Calculated properties

When Y2Sc2CSn2 (I4/mmm) is calculated with OFR2, the theoretical band gap is 0.00 eV.
We ran HSE06 on Ca2Mg3Pd2 (C2/m) ((001) plane strained biaxially by +1%) and found that its theoretical band gap is 0.00 eV.
We ran PBEsol on As3In4Sb (R3m) ((0001) plane strained biaxially by -1%) and found that its energy relative to the unstrained cell is 1.998 meV/atom and its mean in-plane stress, positive in tension is -1.088 GPa.
We ran PET-MAD-S 1.6 (machine-learned potential) on Ga3InP3Sb (P3m1) and found that its volume is 23.7 Å³/atom.
When HfN6Na2Zr3 (Cm) is calculated with SOGGA (remark: doubtful: it includes the strain energy of another functional's geometry), the energy of formation is -1.50 eV/atom.
We ran PET-OMAD-S (machine-learned potential) on GaIn4Sb5 (Imm2) ((001) plane strained biaxially by +1.2%) (remark: without LO-TO splitting) and found that its top optical phonon is 194 cm-1.
We ran PBEsol on chalcopyrite AlCuSe2 (+2.25% [110] uniaxial strain) and found that its lowest optical phonon at the zone centre (negative if imaginary) is 60.31 cm⁻¹.
We ran HSE06 on GaInS2Se (Cm) and found that its energy of formation is -0.69 eV/atom.
When TiIr (Cmmm) (+1.5% biaxial strain in the (001) plane) is calculated with r2SCAN, the lattice constant a is 6.026 Å, the lattice constant b is 6.945 Å, the lattice constant c is 2.896 Å, the density is 13.15 g/cm³, the mean distance to the nearest neighbour is 2.672 Å and the shortest distance from Ir to its first shell of neighbours is 2.672 Å.
We ran PBEsol on MoNbSi4V2 (Pmm2) and found that its energy of formation is -0.36 eV/atom.
When MoNb2W (Fm-3m) is calculated with optB86b-vdW, the volume is 16.6 Å³/atom.
When In2Al2PSb3 (R3m) (-3% biaxial strain in the (0001) plane, other dimensions held) is calculated with r2SCAN, the mean distance to the nearest neighbour is 2.578 Å, the shortest distance from Al to its first shell of neighbours is 2.358 Å and the longest distance from Al to its first shell of neighbours is 2.624 Å.
We ran r2SCAN on InPtZr (P-62m) and found that its density of states within about 0.2 eV of the Fermi level is 0.255 states/eV per atom, its shear modulus (Hill average) is 67.20 GPa, its Young's modulus (Hill average) is 175.9 GPa, its elastic constant C11 is 248.4 GPa, its elastic constant C12 is 116.0 GPa and its elastic constant C13 is 118.4 GPa.
We ran vdW-DF2 on Br3Mg3P (Pm) (remark: doubtful) and found that its hole mass (harmonic mean over directions) is 0.641 m_e.
When CsNa2RbSSe (Imm2) is calculated with r2SCAN, the lowest optical phonon at the zone centre (negative if imaginary) is 46.16 cm⁻¹, the mean electronic relative permittivity is 3.542 and the long-wavelength refractive index (mean over directions) is 1.882.
We ran DD-RSH-CAM on CdO6TeTi (P312) and found that its theoretical band gap is 5.27 eV.
We ran TASK on Al2InN4Sc (Cm) (remark: doubtful) and found that its hole mass (harmonic mean over directions) is 0.649 m_e.
When LiRhTe2 (P-3m1) is calculated with r2SCAN, the volume is 21.9 Å³/atom.
When fct CoPt is calculated with r2SCAN (remark: without LO-TO splitting), the top optical phonon is 208 cm-1.
When LiNbO3-type MgO3Sn is calculated with PET-OMAD-S (machine-learned potential), the volume is 11.2 Å³/atom.
When AgAl5MoNb (Pmm2) is calculated with TPSS (remark: doubtful: it includes the strain energy of another functional's geometry), the energy of formation is -0.27 eV/atom.
When Fe4AsP3Te4 (P1) is calculated with r2SCAN (remark: doubtful), the hole mass (harmonic mean over directions) is 1.097 m_e.
We ran r²SCAN+SOC on Rh3Si (P4/mmm) and found that its density of states within about 0.2 eV of the Fermi level is 0.777 states/eV per atom, its largest spin moment on one atom is 1.027 μB and its largest orbital moment on one atom, in size is 0.088 μB.
We ran r2SCAN on Cu2Mg3Rh (P4/mmm) and found that its energy of formation is -0.23 eV/atom.